| Crystal | Space group | System | Functional | Remark | Result | experimental value |
|---|---|---|---|---|---|---|
| In2S2Te | No. 109 | - | LDA | - | volume per atom 30 A^3/atom | - |
| Li2YAlSe2S2 | No. 5 | - | MACE-MPA-0 (machine-learned potential) | - | volume per atom 24 A^3/atom | - |
| Ca4La2AlInO2 | No. 139 | - | HISS | - | calculated band gap 0.0 eV | - |
| Ga2Al2N3P | Cmm2 | +1.5% biaxial strain in the (001) plane | MS0 | - | calculated direct band gap 0.435 eV | - |
| SrAg2Zn | No. 166 | - | N12 | - | DOS within ~0.2 eV of E_F 0.447 states/eV per atom; mean Fermi velocity ⟨v_F⟩ 8.012 10⁵ m/s | - |
| SrHfO3 (strontium hafnate) | No. 63 | - | DD-r2SCANH | - | calculated band gap 5.7 eV | SrHfO3 (cubic perovskite, Pm-3m): band gap = 6.1 eV |
| LaY2NC2 | No. 164 | +2% biaxial strain in (0001), no Poisson relaxation | r2SCAN | - | avg. NN distance r_NN 2.586 angstrom; shortest Y nearest-neighbour distance 2.534 angstrom; longest center-to-vertex distance in the Y coordination polyhedron 2.605 angstrom | - |
| BaAuIn | No. 187 | - | r2SCAN | without LO-TO splitting | highest-frequency Γ mode without LO–TO splitting 129 cm⁻¹ | - |